Calculated properties

compound; system; functional; remark; polycrystalline bulk modulus in the Hill approximation [GPa]; G_VRH [GPa]
polar orthorhombic (Pca21) Hf0.5Zr0.5O2 with Eu on 6.25% of the cation sites and compensating vacancies on 1.56% of the O sites; stress-free, one quasi-random Hf15Zr15Eu2O63 cell; PBEsol; not checked against measurements; 204; 98
tetragonal Hf₀.₅Zr₀.₅O₂ in P42/nmc with La at 6.25% of the cation sites, compensating O vacancies at 1.56% and non-compensating O vacancies at 3.12% of the O sites; stress-free, one quasi-random Hf15Zr15La2O61 cell; r2SCAN+rVV10; "not checked against measurements; the tetragonal cell is distorted, and is tetragonal only on average"; 203; 67
vacancy-compensated La-doped Pca2₁ HfO₂, La on 18.8% of cation sites and vacancies on 4.69% of O sites; stress-free, one quasi-random Hf26La6O61 cell; r2SCAN; "not checked against measurements; the polar phase is strongly distorted"; 182; 81
polar Pca2₁ ZrO₂ with cation-site fractions of 3.12% Zn and 3.12% W; stress-free, one quasi-random Zr30ZnWO64 cell; r2SCAN+rVV10; not checked against measurements; 197; 103
tetragonal (P42/nmc) Hf₀.₅Zr₀.₅O₂:Gd,F with Gd at a cation-site fraction of 3.12% and F at an anion-site fraction of 1.56%; stress-free, one quasi-random Zr16Hf15GdO63F cell; r2SCAN+rVV10; not checked against measurements; 193; 71
P42/nmc Hf₀.₂₅Zr₀.₇₅O₂ containing 4.69% uncompensated V_O per O site; stress-free, one quasi-random Zr24Hf8O61 cell; r2SCAN+rVV10; not checked against measurements; 196; 72
polar orthorhombic (Pca21) Hf0.5Zr0.5O2 with Ce on 25% of the cation sites; stress-free, one quasi-random Hf12Zr12Ce8O64 cell; PBEsol; not checked against measurements; 210; 87
vacancy-compensated Ni-doped Pca2₁ ZrO₂, Ni on 3.12% of cation sites and vacancies on 1.56% of O sites; stress-free, one quasi-random Zr31NiO63 cell; r2SCAN+rVV10; not checked against measurements; 204; 102
polar orthorhombic (Pca21) HfO2 with Gd on 12.5% of the cation sites, Si on 6.25% of the cation sites and compensating vacancies on 3.12% of the O sites; stress-free, one quasi-random Hf26Gd4Si2O62 cell; r2SCAN+rVV10; "not checked against measurements; the polar phase is strongly distorted"; 95; 78
polar Pca2₁ ZrO₂ with cation-site fractions of 6.25% Si and 6.25% Ce; stress-free, one quasi-random Zr28Si2Ce2O64 cell; PBEsol; not checked against measurements; 170; 80
polar orthorhombic HfO₂ containing Zr on 25% of the cation sites in a planar arrangement, adjacent cation planes normal to the b axis being filled in turn; stress-free, Hf24Zr8O64 cell; LDA; not checked against measurements; 236; 118
polar orthorhombic (Pca21) Hf0.5Zr0.5O2 with Ti on 25% of the cation sites; stress-free, one quasi-random Hf12Zr12Ti8O64 cell; LDA; not checked against measurements; 202; 106
layered Al-doped Pca2₁ ZrO₂, Al on 6.25% of cation sites filling adjacent cation planes ⊥ b in turn, with compensating vacancies on 1.56% of O sites; stress-free, Zr30Al2O63 cell; PBEsol; not checked against measurements; 190; 87
Si-substituted ZrO₂ with the tetragonal P42/nmc structure and an Si cation fraction of 18.8%; stress-free, one quasi-random Zr26Si6O64 cell; r2SCAN+rVV10; "not checked against measurements; the tetragonal cell is distorted, and is tetragonal only on average"; 179; 65
vacancy-compensated Mg-doped Pca2₁ Hf₀.₅Zr₀.₅O₂, Mg on 3.12% of cation sites and vacancies on 1.56% of O sites; stress-free, one quasi-random Zr16Hf15MgO63 cell; r2SCAN+rVV10; not checked against measurements; 214; 108
Pca2_1 Hf₀.₅Zr₀.₅O₂:Ge with 3.12% Ge on the cation sublattice and 1.56% uncompensated O vacancies on the O sublattice; stress-free, one quasi-random Zr16Hf15GeO63 cell; r2SCAN; not checked against measurements; 197; 105
polar orthorhombic (Pca21) HfO₂ with N on 6.25% of the anion sites and compensating vacancies on 3.12% of the O sites; stress-free, Hf32O58N4 cell; LDA; not checked against measurements; 237; 107
Sn-substituted HfO₂ with the tetragonal P42/nmc structure and an Sn cation fraction of 3.12%; stress-free, one quasi-random Hf31SnO64 cell; r2SCAN+rVV10; not checked against measurements; 198; 67
polar Pca2₁ ZrO₂ with cation-site fractions of 6.25% La and 6.25% Nb; stress-free, one quasi-random Zr28La2Nb2O64 cell; r2SCAN; not checked against measurements; 186; 96
Pca2_1 Hf₀.₅Zr₀.₅O₂:Sn with 6.25% Sn on the cation sublattice and 1.56% uncompensated O vacancies on the O sublattice; stress-free, one quasi-random Hf15Zr15Sn2O63 cell; r2SCAN; not checked against measurements; 189; 103
tetragonal P42/nmc phase of Hf₀.₅Zr₀.₅O₂ with Gd (12.5% of cation sites) and Ce (6.25% of cation sites), charge-balanced by vacancies on 3.12% of the O sublattice; stress-free, one quasi-random Hf13Zr13Gd4Ce2O62 cell; r2SCAN+rVV10; "not checked against measurements; the tetragonal cell is distorted, and is tetragonal only on average; nearer to cubic than to tetragonal"; 212; 86
tetragonal ZrO₂ in P42/nmc with La at 6.25% of the cation sites, compensating O vacancies at 1.56% and non-compensating O vacancies at 1.56% of the O sites; stress-free, one quasi-random Zr30La2O62 cell; r2SCAN+rVV10; not checked against measurements; 172; 64
tetragonal (P42/nmc) HfO2 with La on 3.12% of the cation sites, Sc on 3.12% of the cation sites and compensating vacancies on 1.56% of the O sites; stress-free, one quasi-random Hf30LaScO63 cell; r2SCAN+rVV10; "not checked against measurements; the tetragonal cell is distorted, and is tetragonal only on average"; 182; 59
polar Pca2₁ HfO₂ with cation-site fractions of 3.12% Al and 3.12% V; stress-free, one quasi-random Hf30AlVO64 cell; PBEsol; not checked against measurements; 195; 100